DFT results

With revTPSS, we obtain for hexagonal AlZrHf (P6$_3$/mmc, no. 194) a formation energy from the elements of -0.32 eV per atom.
With SevenNet-0 (machine-learned potential), we obtain for orthorhombic AuPd$_4$ (Immm, no. 71) a formation energy from the elements of -0.04 eV per atom.
Calculations on monoclinic Sn$_3$Pb$_3$S$_4$TeSe (Cm, no. 8) with PET-OMAD-S (machine-learned potential) yield a formation energy from the elements of -0.46 eV per atom.
Calculations on trigonal Pt$_4$SnSe$_{10}$ (P-3m1, no. 164) with OFR2 (remark: doubtful: it includes the strain energy of another functional's geometry) yield a formation energy from the elements of -0.43 eV per atom.
Calculations on hexagonal ZnPtHf (P-62m, no. 189) with DFT (PBEsol) yield a formation energy from the elements of -0.80 eV per atom.
Calculations on cubic Ir$_3$U (Pm-3m, no. 221) with r2SCAN+SOC (remark: doubtful: it includes the strain energy of another functional's geometry) yield a formation energy from the elements of -0.73 eV per atom.
Calculations on a sheet of Zr2Sn2S7Se (Pm) (1 layer) with r2SCAN+D3(BJ) yield a formation energy from the elements of -1.08 eV per atom.
With DFT (PBEsol), we obtain for monoclinic Ga$_4$NP$_2$As (Cm, no. 8) a formation energy from the elements of -0.29 eV per atom.
Calculations on Ag6Cu3AlIn2 (C2/m) with DFT (PBEsol) yield a formation energy from the elements of -0.01 eV per atom.
With DFT-LDA, we obtain for tetragonal NbTa$_2$Si$_2$ (P4/mbm, no. 127) (remark: doubtful: it includes the strain energy of another functional's geometry) a formation energy from the elements of -0.61 eV per atom.
Calculations on tetragonal AgNiMg$_2$ (P4/mmm, no. 123) with DFT-LDA (remark: doubtful: it includes the strain energy of another functional's geometry) yield a formation energy from the elements of -0.19 eV per atom.
With PET-MAD-S 1.6 (machine-learned potential), we obtain for hexagonal CuTi$_6$Te$_2$ (P-62m, no. 189) a formation energy from the elements of -0.42 eV per atom.
Calculations on hexagonal Mn$_3$VTa$_2$ (P6$_3$/mmc, no. 194) with rSCAN (remark: doubtful: it includes the strain energy of another functional's geometry) yield a formation energy from the elements of -0.14 eV per atom.
With AM05, we obtain for tetragonal SiTe$_2$ (P4$_1$2$_1$2, no. 92) a formation energy from the elements of 0.03 eV per atom.
Calculations on monoclinic Si$_2$Ge$_3$C$_3$ (Cm, no. 8) with DFT (r2SCAN) yield a formation energy from the elements of 0.36 eV per atom.
Calculations on NaAgBi2W4O16 (Cm) with DFT (PBEsol) yield a formation energy from the elements of -1.91 eV per atom.
Calculations on orthorhombic Li$_3$K$_2$CsSe$_3$O$_{12}$ (Imm2, no. 44) with DFT (PBEsol) (remark: doubtful: the cell's symmetry or starting geometry may have kept it from a lower structure) yield a formation energy from the elements of -1.44 eV per atom.
With BLYP, we obtain for orthorhombic ZnZr$_2$HfP (Cmc2$_1$, no. 36) (remark: doubtful: it includes the strain energy of another functional's geometry) a formation energy from the elements of -0.55 eV per atom.
With DFT (PBEsol), we obtain for monoclinic LiSbS (P2$_1$/m, no. 11) (remark: doubtful: it includes the strain energy of another functional's geometry) a formation energy from the elements of -0.75 eV per atom.
With DFT (PBEsol), we obtain for monoclinic SnCdPb$_3$Te$_5$ (Cm, no. 8) (remark: doubtful: it relaxed to a cell whose proportions differ from the given one's by over 8%) a formation energy from the elements of -0.33 eV per atom.
Calculations on a two-dimensional (2D) nanosheet of tetragonal VCu$_2$S$_4$ (P-42m, no. 111) (1-layer) with rVV10 yield a formation energy from the elements of -0.50 eV per atom.
Calculations on monoclinic CuFe$_2$Zr$_2$ (C2/c, no. 15) with DFT-LDA (remark: doubtful: it includes the strain energy of another functional's geometry) yield a formation energy from the elements of -0.16 eV per atom.
With BLYP, we obtain for monoclinic Co$_4$WV$_3$Ge$_4$ (Pm, no. 6) (remark: doubtful: it includes the strain energy of another functional's geometry) a formation energy from the elements of -0.04 eV per atom.
Calculations on monoclinic Zr$_3$SSe$_3$Te$_2$ (Cm, no. 8) with rev-vdW-DF2 yield a formation energy from the elements of -1.26 eV per atom.